DFT results

Within ωB97M-V/C-PCM//B3LYP-D4, the aqueous cleavage of the Si-F bond of Si(OSiH3)3-F (a cluster model of fluorinated SiO2) by OH⁻ (3 further explicit waters, etchant at 1 mol/L, associative path) (remark: this method missed its lab check; the change with temperature is unreliable; rough, as its top isn't a saddle) is found to have a base-10 logarithm of the per-bond Eyring rate in s⁻¹ at 80 °C and an etchant concentration of 1 mol L⁻¹ of 4.1.
Si–O bond cleavage in Si(OH)2F-OSiH3 (a cluster model of SiO2) by H3PO4 together with H3O⁺ in aqueous solution (3 further explicit waters, etchant at 1 mol/L, its parts already together, associative path) was studied in ωB97M-V/C-PCM//B3LYP-D4 (remark: this method missed its lab check; the change with temperature is unreliable), where its log10 of the per-bond transition state theory rate in s⁻¹ at 80 °C with 1 M preformed etchant complex equals 1.1 and its log10 of the per-bond transition state theory rate in s⁻¹ at 160 °C with 1 M preformed etchant complex equals 1.3.
Within PBE0-D3(BJ)/SMD//B3LYP-D4, aqueous Si–Cl bond cleavage in Si(OH)3-Cl by H2O with the assistance of HF (3 further explicit waters, etchant at 1 mol/L, direct path with no adduct) (remark: this method missed its lab check; the change with temperature is unreliable) is found to have a base-10 logarithm of the per-bond Eyring rate in s⁻¹ at 80 °C and an etchant concentration of 1 mol L⁻¹ of 3.3.
Within PBE0-D3(BJ)/SMD//B3LYP-D4, HF attack on a Si(OH)2F-OSi(OH)3 cluster representing SiO2 with Si–O bond rupture in aqueous medium (3 further explicit waters, etchant at 1 mol/L, associative path) (remark: this method missed its lab check; the change with temperature is unreliable) is found to have a base-10 logarithm of the per-bond Eyring rate in s⁻¹ at 80 °C and an etchant concentration of 1 mol L⁻¹ of 5.0.
Within ωB97M-V/C-PCM//B3LYP-D4, Si–C bond scission by water in the low-k SiOCH cluster model SiF3–CH3 under aqueous conditions (4 further explicit waters, in pure water, associative path) (remark: this method missed its lab check; the change with temperature is unreliable) is found to have a log₁₀(k_TST/s⁻¹) per bond (pure H₂O, 80 °C) of -12.3 and a log₁₀(k_TST/s⁻¹) per bond (pure H₂O, 160 °C) of -9.5.
the aqueous cleavage of the Sn-N bond of Sn(OH)3-NHSn(OH)3 (a cluster model of the oxidised surface of a nitride of Sn) by H3PO4 (3 further explicit waters, etchant at 1 mol/L, a path on which the metal first binds the new group) was studied in r2SCAN-D4/SMD//B3LYP-D4 (remark: this method missed its lab check; the change with temperature is unreliable; rough, as its top isn't a saddle; the metal has fewer neighbors than in many solids, so may react far more easily than its film; the metal may hold too few waters; ωB97M-V's barriers on metals are below measured ones; forms with a further bridge, which can be much lower, were left out), where its base-10 logarithm of the per-bond Eyring rate in s⁻¹ at 80 °C and an etchant concentration of 1 mol L⁻¹ equals 3.5 and its base-10 logarithm of the per-bond Eyring rate in s⁻¹ at 160 °C and an etchant concentration of 1 mol L⁻¹ equals 5.4.
Within PBE0-D3(BJ)/SMD//B3LYP-D4, H3PO4-promoted Si–N hydrolysis of the silicon nitride model cluster Si(NH2)2(OH)-NH2 in water (3 further explicit waters, etchant at 1 mol/L, associative path) (remark: this method missed its lab check; the change with temperature is unreliable; ωB97M-V's Si-N barriers are far below those from measured etch rates) is found to have a base-10 logarithm of the per-bond Eyring rate in s⁻¹ at 80 °C and an etchant concentration of 1 mol L⁻¹ of 7.7 and a base-10 logarithm of the per-bond Eyring rate in s⁻¹ at 160 °C and an etchant concentration of 1 mol L⁻¹ of 8.8.
the aqueous cleavage of the Si-O bond of Si(CH3)(OH)2-OSiH3 (a cluster model of a low-k organosilicate) by water (helped by H2PO4⁻) (3 further explicit waters, etchant at 1 mol/L, associative path) was studied in r2SCAN-D4/SMD//B3LYP-D4 (remark: this method missed its lab check; the change with temperature is unreliable), where its base-10 logarithm of the per-bond Eyring rate in s⁻¹ at 80 °C and an etchant concentration of 1 mol L⁻¹ equals 0.0 and its base-10 logarithm of the per-bond Eyring rate in s⁻¹ at 160 °C and an etchant concentration of 1 mol L⁻¹ equals 0.5.
the aqueous cleavage of the Si-O bond of SiF3-OAs(OH)2 (a cluster model of arsenic-doped oxide) by HF with H3O⁺ (3 further explicit waters, etchant at 1 mol/L, its parts already together, associative path) was studied in r2SCAN-D4/SMD//B3LYP-D4 (remark: this method missed its lab check; the change with temperature is unreliable), where its log10 of the per-bond transition state theory rate in s⁻¹ at 80 °C with 1 M preformed etchant complex equals 7.1.
the aqueous cleavage of the Si-C bond of SiF3-CH2SiH3 (a cluster model of SiC or SiCO) by F⁻ (3 further explicit waters, etchant at 1 mol/L, associative path) was studied in LC-ωPBE-D3(BJ)/SMD//B3LYP-D4 (remark: this method missed its lab check; the change with temperature is unreliable), where its base-10 logarithm of the per-bond Eyring rate in s⁻¹ at 80 °C and an etchant concentration of 1 mol L⁻¹ equals -6.3.
the aqueous oxidation of the Si-H bond of Si(SiH3)(NH2)(OH)-H (a cluster model of silicon with nitrogen) by H2O2 (3 further explicit waters, etchant at 1 mol/L, multistep oxidation) was studied in r2SCAN-D4/SMD//B3LYP-D4 (remark: this method missed its lab check; the change with temperature is unreliable; probably overstates the barrier, as another protonated group would leave first), where its base-10 logarithm of the per-bond Eyring rate in s⁻¹ at 80 °C and an etchant concentration of 1 mol L⁻¹ equals 5.1.
Si-Si bond cleavage in Si(OH)2F-SiH3 (a cluster model of silicon) by HF in aqueous solution (3 further explicit waters, etchant at 1 mol/L, associative path) was studied in LC-ωPBE-D3(BJ)/SMD//B3LYP-D4 (remark: this method missed its lab check; the change with temperature is unreliable), where its base-10 logarithm of the per-bond Eyring rate in s⁻¹ at 80 °C and an etchant concentration of 1 mol L⁻¹ equals -3.6.
the aqueous oxidation of the Ge-H bond of GeH2(SiH3)-H (a cluster model of SiGe) by H2O2 (3 further explicit waters, etchant at 1 mol/L, one-step oxidation) was studied in r2SCAN-D4/SMD//B3LYP-D4 (remark: this method missed its lab check; the change with temperature is unreliable; B3LYP-D4 and ωB97M-V disagree, so the saddle may be misplaced; ωB97M-V's barriers for Ge and SiGe are far above those from measured etch rates), where its base-10 logarithm of the per-bond Eyring rate in s⁻¹ at 80 °C and an etchant concentration of 1 mol L⁻¹ equals -2.1.
the aqueous cleavage of the Si-N bond of Si(NH2)2-NH in the ring Si(NH2)2NH(SiH2NH) (a cluster model of silicon nitride) by F⁻ (3 further explicit waters, etchant at 1 mol/L, associative path) was studied in PBE0-D3(BJ)/SMD//B3LYP-D4 (remark: this method missed its lab check; the change with temperature is unreliable; ωB97M-V's Si-N barriers are far below those from measured etch rates), where its base-10 logarithm of the per-bond Eyring rate in s⁻¹ at 80 °C and an etchant concentration of 1 mol L⁻¹ equals 2.7.
Within ωB97M-V/C-PCM//B3LYP-D4, the Ge(OSiH3)2(SiH3)-SiH3 + CH3C(O)OOH reaction in water (Ge–Si bond oxidation, cluster model of SiGe under native oxide) (3 further explicit waters, etchant at 1 mol/L, multistep oxidation) (remark: this method missed its lab check; the change with temperature is unreliable; ωB97M-V's barriers for Ge and SiGe are far above those from measured etch rates) is found to have a base-10 logarithm of the per-bond Eyring rate in s⁻¹ at 80 °C and an etchant concentration of 1 mol L⁻¹ of -2.1.
the rupture of the Si–Si bond in Si(SiH3)F2-SiH3 (a cluster representing silicon) by hydrolysis in aqueous medium with NH3 as promoter (3 further explicit waters, etchant at 1 mol/L, associative path) was studied in LC-ωPBE-D3(BJ)/SMD//B3LYP-D4 (remark: this method missed its lab check; the change with temperature is unreliable), where its base-10 logarithm of the per-bond Eyring rate in s⁻¹ at 80 °C and an etchant concentration of 1 mol L⁻¹ equals 3.8.
Within PBE0-D3(BJ)/SMD//B3LYP-D4, the combined attack of HF and H3O⁺ on SiH3-OH with Si–O bond breaking in aqueous medium (3 further explicit waters, etchant at 1 mol/L, its parts already together, associative path) (remark: this method missed its lab check; the change with temperature is unreliable) is found to have a log10 of the per-bond transition state theory rate in s⁻¹ at 80 °C with 1 M preformed etchant complex of 4.8.
Within ωB97M-V/C-PCM//B3LYP-D4, aqueous Si–N bond cleavage by H3PO4 at a Si(OH)-NH corner site of the Si4(NH)6 cage model of silicon nitride (other corners H-terminated) (3 further explicit waters, etchant at 1 mol/L, associative path) (remark: this method missed its lab check; the change with temperature is unreliable; ωB97M-V's Si-N barriers are far below those from measured etch rates) is found to have a base-10 logarithm of the per-bond Eyring rate in s⁻¹ at 80 °C and an etchant concentration of 1 mol L⁻¹ of 10.8 and a base-10 logarithm of the per-bond Eyring rate in s⁻¹ at 160 °C and an etchant concentration of 1 mol L⁻¹ of 9.3.
Within r2SCAN-D4/SMD//B3LYP-D4, the aqueous cleavage of the B-O bond of B(OH)2-OPO(OH)2 (a cluster model of borophosphosilicate glass) by HF with H3O⁺ (3 further explicit waters, etchant at 1 mol/L, its parts already together, associative path) (remark: this method missed its lab check; the change with temperature is unreliable) is found to have a log10 of the per-bond transition state theory rate in s⁻¹ at 80 °C with 1 M preformed etchant complex of 7.0.
the aqueous cleavage of the Si-O bond of Si(OH)2(O⁻)-OSiH3 (a cluster model of SiO2 in an alkali) by acid hydrolysis with H3O⁺ (3 further explicit waters, etchant at 1 mol/L, associative path) was studied in LC-ωPBE-D3(BJ)/SMD//B3LYP-D4 (remark: this method missed its lab check; the change with temperature is unreliable), where its base-10 logarithm of the per-bond Eyring rate in s⁻¹ at 80 °C and an etchant concentration of 1 mol L⁻¹ equals 2.0 and its base-10 logarithm of the per-bond Eyring rate in s⁻¹ at 160 °C and an etchant concentration of 1 mol L⁻¹ equals 3.7.
Within PBE0-D3(BJ)/SMD//B3LYP-D4, the aqueous reaction of OH⁻ with [B(OH)2F-OSiH3]⁻ (a cluster representing borosilicate glass) that breaks the B–O bond (3 further explicit waters, etchant at 1 mol/L, dissociative path) (remark: this method missed its lab check; the change with temperature is unreliable; continuum solvation is poor at so high a charge) is found to have a base-10 logarithm of the per-bond Eyring rate in s⁻¹ at 80 °C and an etchant concentration of 1 mol L⁻¹ of 0.3.
Si-Si bond oxidation by HOCl in water (silicon cluster model Si(SiH3)2(OH)-SiH3) (3 further explicit waters, etchant at 1 mol/L, one-step oxidation) was studied in ωB97M-V/C-PCM//B3LYP-D4 (remark: this method missed its lab check; the change with temperature is unreliable), where its base-10 logarithm of the per-bond Eyring rate in s⁻¹ at 80 °C and an etchant concentration of 1 mol L⁻¹ equals -1.0.
the aqueous cleavage of the Si-H bond of Si(OSiH3)3-H (a cluster model of silicon's native oxide) by acid hydrolysis with H3O⁺ (3 further explicit waters, etchant at 1 mol/L, associative path) was studied in PBE0-D3(BJ)/SMD//B3LYP-D4 (remark: this method missed its lab check; the change with temperature is unreliable; probably too high, as the hydronium must stay beside the bond), where its base-10 logarithm of the per-bond Eyring rate in s⁻¹ at 80 °C and an etchant concentration of 1 mol L⁻¹ equals -8.5 and its base-10 logarithm of the per-bond Eyring rate in s⁻¹ at 160 °C and an etchant concentration of 1 mol L⁻¹ equals -6.7.
Within PBE0-D3(BJ)/SMD//B3LYP-D4, the aqueous cleavage of the Si-Si bond of Si(OH)-Si under the dimer of a nine-atom cage cut from Si(100) and capped with H (a cluster model of silicon) by water (3 further explicit waters, in pure water, direct path with no adduct) (remark: this method missed its lab check; the change with temperature is unreliable) is found to have a log₁₀(k_TST/s⁻¹) per bond (pure H₂O, 80 °C) of -1.9 and a log₁₀(k_TST/s⁻¹) per bond (pure H₂O, 160 °C) of -0.8.